r2SCAN predicts that Sc₃Si₅ (scandium silicide) (No. 189) has a volume of 16.7 Å³/atom.
PET-MAD-S 1.6 (machine-learned potential) gives RbK₃N₄F₂ (No. 8) a volume of 19.1 Å³/atom.
LDA predicts that AgCd₂GaTe₄ (silver cadmium gallium telluride) (No. 121) has a volume of 31.4 Å³/atom.
r2SCAN gives Ge3Pb6C (R3m) (remark: without LO-TO splitting) a top optical phonon of 457 cm-1.
AM05 predicts that MgScSi₂ (magnesium scandium silicide) (No. 123) (fixed MgScGe₂ cell) (remark: without LO-TO splitting) has a top optical phonon of 290 cm-1.
rVV10 gives Bi₄Sb₂S₃ (No. 164) ((0001) in-plane biaxial strain of +2.25%, no out-of-plane cell relaxation) a lowest optical phonon at the zone centre (negative if imaginary) of -77.65 cm⁻¹.
OFR2 predicts that CoO (P42/mmc) (on the lattice of CrO) has a density of states within about 0.2 eV of the Fermi level of 0.896 states/eV per atom, a mean Fermi velocity of 1.499 10⁵ m/s, a spin polarisation near the Fermi level of -60.00 % and a largest spin moment on one atom of 1.224 μB. When unstrained CoO (NaCl type) is measured, the ordered moment is 3.8 μB (for Co, low temperature, type 2 structure, moment 11.5 deg from [001], neutron diffraction).
vdW-DF-cx predicts that Sr2AsBr (R-3m) (+3.6% biaxial strain in the (0001) plane, other dimensions held) has an energy relative to the unstrained cell of 19.08 meV/atom and a mean in-plane stress, positive in tension of 2.520 GPa.
BLYP gives Ag2Hf2NbPO10 (C2) (remark: doubtful) a hole mass (harmonic mean over directions) of 4.535 m_e.
HISS gives Hg₂Mg₃S₃Te₂ (No. 160) a volume of 27.4 Å³/atom.
r²SCAN+SOC predicts that MgWRh₂ intermetallic (No. 123) (+4.5% equibiaxial strain in (100)) (remark: doubtful) has a mean Fermi velocity of 4.729 10⁵ m/s and an energy relative to the unstrained cell of 54.88 meV/atom.
r2SCAN predicts that zinc-blende ZnS (F-43m) (+6.75% shear strain between [110] and [001]) has a lowest optical phonon at the zone centre (negative if imaginary) of 264.6 cm⁻¹, a mean electronic relative permittivity of 5.464 and a long-wavelength refractive index (mean over directions) of 2.338. When unstrained ZnS (sphalerite, F-43m) is measured, the refractive index is 2.37 (at 589 nm, mineral). When unstrained ZnS (zincblende, F-43m) is measured, the electronic permittivity is 5.07.
PBEsol gives Ga2AlB2N5 (R3m) an elastic constant C13 of 103.2 GPa, an elastic constant C33 of 606.3 GPa, an elastic constant C44 of 106.4 GPa, a Poisson's ratio (Hill average) of 0.304, a Vickers hardness (empirical estimate) of 15.90 GPa and a longitudinal speed of sound in a polycrystal of 8.848 km/s.
HSE06 predicts that TiAlC₂ (titanium aluminum carbide) (No. 123) has an elastic constant C13 of 147.3 GPa, an elastic constant C33 of 393.1 GPa, an elastic constant C44 of 104.2 GPa, a Poisson's ratio (Hill average) of 0.286, a longitudinal speed of sound in a polycrystal of 9.699 km/s and a transverse speed of sound in a polycrystal of 5.306 km/s.
r2SCAN gives Cs2AsF5 (I4mm) a lowest optical phonon at the zone centre (negative if imaginary) of 49.66 cm⁻¹.
PBEsol predicts that CsRbZnTe (cesium rubidium zinc telluride) (No. 119) has a highest zone-centre vibration of the computed cell of 82.99 cm⁻¹.